First-principles data

Q: What does PBEsol+DMFT give for Ti2SSe2Te (P3m1)?
A: The largest persistent d-electron local moment in the paramagnet is 0.100 μB, the instantaneous d-shell moment (maximum over sites) is 1.528 μB and the m*/m_band is 1.133.

Q: What does PBEsol+DMFT give for InNiRhY (Imm2)?
A: The largest persistent d-electron local moment in the paramagnet is 0.131 μB, the instantaneous d-shell moment (maximum over sites) is 1.168 μB and the m*/m_band is 1.245.

Q: What does PBEsol+DMFT give for Cu2CoCrO4 (C2/m) (-1.2% biaxial strain in the (001) plane)?
A: The largest persistent d-electron local moment in the paramagnet is 2.849 μB and the instantaneous d-shell moment (maximum over sites) is 3.012 μB.

Task: estimate the PBEsol+DMFT result for CoGaSn (F-43m).
Answer: largest persistent d-electron local moment in the paramagnet 0.151 μB, instantaneous d-shell moment (maximum over sites) 1.338 μB and m*/m_band 1.295

Q: What does PBEsol+DMFT give for isoferroplatinum (FePt3) (-1.5% [110] uniaxial strain) (remark: not the ground state)?
A: The largest persistent d-electron local moment in the paramagnet is 2.896 μB and the instantaneous d-shell moment (maximum over sites) is 3.037 μB.

Task: estimate the PBEsol+DMFT result for PtCoGeSi (Pmn21).
Answer: largest persistent d-electron local moment in the paramagnet 0.090 μB, instantaneous d-shell moment (maximum over sites) 1.363 μB and m*/m_band 1.218

Task: estimate the PBEsol+DMFT result for CuRu3 (Pmmm).
Answer: largest persistent d-electron local moment in the paramagnet 0.208 μB, instantaneous d-shell moment (maximum over sites) 1.601 μB and m*/m_band 1.250

Q: What does PBEsol+DMFT give for Cr2HfN (P4/nmm) (using the HfV2N cell parameters)?
A: The largest persistent d-electron local moment in the paramagnet is 0.553 μB, the instantaneous d-shell moment (maximum over sites) is 2.214 μB and the m*/m_band is 1.637.

Task: estimate the PBEsol+DMFT result for CuNiRhZr (Pmmm) (+4.5% uniaxial deformation along [001], cell otherwise fixed).
Answer: largest persistent d-electron local moment in the paramagnet 0.025 μB, instantaneous d-shell moment (maximum over sites) 1.183 μB and m*/m_band 1.067

Task: estimate the PBEsol+DMFT result for C15 LaRh2 (Fd-3m).
Answer: largest persistent d-electron local moment in the paramagnet 0.051 μB, instantaneous d-shell moment (maximum over sites) 1.250 μB and m*/m_band 1.144

Task: estimate the PBEsol+DMFT result for eta-N2Ti3.
Answer: largest persistent d-electron local moment in the paramagnet 0.187 μB, instantaneous d-shell moment (maximum over sites) 1.567 μB and m*/m_band 1.244

Q: What does PBEsol+DMFT give for MoSnS4 (I-4)?
A: The largest persistent d-electron local moment in the paramagnet is 0.000 μB and the instantaneous d-shell moment (maximum over sites) is 1.740 μB.